First-principles data

Formula, Space group, Case, Method, Remark, Result
LuSbI6, C2, "free-standing 2D crystal, 1-layer slab", HISS, -, calculated minimum direct band gap 3.674 eV
La4PtPd3, Pmm2, -, DFT (PBEsol), -, "mean density of states in a window of roughly ±0.4 eV centred on EF 0.750 states/eV per atom; Hill shear modulus 21.18 GPa; Young's modulus (Voigt–Reuss–Hill average) 58.36 GPa; Poisson's ratio νH in the Hill approximation 0.377; speed of sound (longitudinal, polycrystalline) 3.443 km/s; aggregate shear-wave velocity VS 1.528 km/s"
Y2Hf2N3, C2/m, "(010) surface, film thickness 8.4 Å", HISS, -, calculated band gap Eg 0.00 eV
Co2PdNi, I-4m2, "(100) surface, film thickness 3.6 Å", PET-OMat-S (machine-learned potential), -, surface energy γ 1.94 J m⁻²
TaNi4P2, P4_2/mnm, "(001) surface, film thickness 7.0 Å", hybrid DFT (HSE06), -, mean density of states in a window of roughly ±0.2 eV centred on EF 0.393 states/eV per atom
PtTa2S6, C2/m, "free-standing 2D crystal, 1-layer slab", rev-vdW-DF2, -, calculated band gap Eg 0.00 eV
Fe5Co6Ge, Immm, -, PET-OMat-S (machine-learned potential), -, compression modulus 172 GPa
Mo2CoNi, I4/mmm, "neutral cobalt vacancy defect (v_Co), 32-atom host supercell, chemical potentials taken from the elemental phases", r²SCAN+rVV10, doubtful: it includes the strain energy of another functional's geometry, E_form 2.25 eV
MgPt2Ga, P6_3/mmc, "neutral platinum vacancy defect (v_Pt), 32-atom host supercell, chemical potentials taken from the elemental phases", DFT (r2SCAN), -, E_form 1.29 eV
Zr3Au2Zn4, C2/m, "(001) surface, film thickness 7.0 Å", DFT (r2SCAN), -, WF 4.12 eV
TaNb7AsP7, P2, "neutral niobium vacancy defect (v_Nb) (site 3 of 5), 32-atom supercell", DFT (r2SCAN), -, average nearest-neighbor outward relaxation at the defect site -0.008 angstrom; largest atomic shift in the host crystal 0.132 angstrom
In2Al4N3P3, P3m1, "neutral N vacancy (site 2 of 3), 48-atom cell, from the pure elements", r²SCAN+D3(BJ)-ATM, -, E_form 2.67 eV
AgC4N3, Ima2, "mercury substitutional on silver (Hg_Ag), 1 in every 4 substituted", HSE06+D3(BJ), "doubtful: a hybrid seldom loses a moment, so this one has probably kept a false state from its start", calculated widest band gap in the vicinity of the Fermi level 2.516 eV; calculated energy gap between occupied and unoccupied states 0.000 eV; net μ_spin per cell 0.000 μ_B; largest on-site spin moment 0.000 μ_B
Ba2RuO2Se2, C2/m, "arsenic substitutional on selenium (As_Se), 25% As-doped", DFT (PBEsol), "doubtful: the cells may differ in a second way, such as a distortion that only some of them made, so their differences needn't come from the stated change", calculated widest band gap in the vicinity of the Fermi level 0.204 eV; calculated energy gap between occupied and unoccupied states 0.204 eV
Ag3PtAu4Al8, P1, -, hybrid DFT (HSE06), -, calculated band gap Eg 0.00 eV
TlAt, Fm-3m, "(001) surface, film thickness 7.0 Å", HLE17, "doubtful: the k-points may have missed a band edge, or a crossing of bands", VBM depth below vacuum 6.34 eV
Ba2GaSnAs, P2_1/m, "(010) surface, film thickness 6.9 Å", DFT (PBEsol), -, surface energy γ 0.66 J m⁻²
Ga4Se3S, C2/m, "free-standing 2D crystal, 3 layers thick", r²SCAN-L, -, calculated minimum direct band gap 1.768 eV
Cd5S3Te2, R3m, "(11-20) surface, film thickness 8.6 Å", DFT (PBEsol), -, EA 4.17 eV
Hf6AgSb2, P-62m, -, SevenNet-l3i5 (machine-learned potential), without LO-TO splitting, highest optical phonon frequency at Γ 171 1/cm
SnSi11, C222, "neutral tin vacancy defect (v_Sn), 48-atom simulation cell, Si-rich chemical potentials", PET-OMat-S (machine-learned potential), -, E_form 3.73 eV
SrHg2InSb, C2/m, -, PET-OMAD-S (machine-learned potential), -, formation energy per atom -0.41 eV per atom
ScAu2AgGa2, P-3m1, "(11-20) surface, film thickness 8.9 Å", hybrid DFT (HSE06), doubtful: it includes the strain energy of another functional's geometry, surface energy γ 1.10 J m⁻²
NbSe2, P63/mmc, "Si substituting for Se (site 2 of 2), 1 in 32", rVV10, -, mean density of states in a window of roughly ±0.4 eV centred on EF 0.603 states/eV per atom
AuAg12Sn3, Amm2, "neutral silver vacancy defect (v_Ag) (site 4 of 7), 32-atom supercell", AM05, -, mean density of states in a window of roughly ±0.4 eV centred on EF 0.300 states/eV per atom
Na2Pd3O4, Immm, -, PBEsol+DMFT, -, largest long-lived d-shell local moment in the paramagnetic state 0.024 μ_B; largest unscreened (instantaneous) d-shell local moment 0.864 μ_B
TaWC2, -, "(11-20) surface slab, thickness ≈ 7 Å, Mo substituted for the outermost Ta", hybrid DFT (HSE06), -, WF 4.53 eV
Na2Tl3Br5, C2/m, "(110) surface, 8.4 Å film", HSE03, -, calculated minimum direct band gap 3.726 eV
Ba3As2O2Se6, P-3m1, -, DFT (PBEsol), -, "elastic stiffness coefficient c44 12.15 GPa; max. Γ phonon freq. (computed cell) 795.3 1/cm; Poisson's ratio νH in the Hill approximation 0.398; speed of sound (longitudinal, polycrystalline) 2.825 km/s; aggregate shear-wave velocity VS 1.162 km/s; Debye temperature from elastic constants 129.3 K"
LaTiO3, P-1, "neutral lanthanum vacancy defect (v_La), 30-atom supercell", hybrid DFT (HSE06), -, mean density of states in a window of roughly ±0.4 eV centred on EF 0.115 states/eV per atom
CdCo2F6, P-31m, "(10-11) surface, film thickness 13.2 Å", r²SCAN+rVV10, -, EA 4.24 eV
PrB4, P4/mbm, "(100) surface, film thickness 3.6 Å", r²SCAN+SOC, -, WF 2.83 eV